L10 CuNi, (1 1 0) face, 10.6 Å thick; r2SCAN (remark: doubtful); DOS within ~0.2 eV of EF 1.292 states/eV per atom